We ran r2SCAN+rVV10 on a nickel atom occupying a gold lattice site in intermetallic LaAu₂ZnGa [I4̄m2] (1 in 10) (remark: doubtful: it includes the strain energy of another functional's geometry) and found that its substitutional energy is 0.51 eV.

When a bromine atom occupying a selenium lattice site in KLi₂SbSe₄ [I4̄2m] (1 in 16) is calculated with GGA-PBEsol, the substitutional energy is -0.46 eV.

When an indium atom occupying a silicon lattice site in Sc₆SiS₅ [C2/m] (1 in 4) is calculated with r²SCAN, the substitutional energy is 1.89 eV.

When an yttrium atom occupying a niobium lattice site in A15 Nb₃Pt [Pm3̄n] (1 in 24) is calculated with r2SCAN+D3(BJ)-ATM, the substitutional energy is 0.69 eV.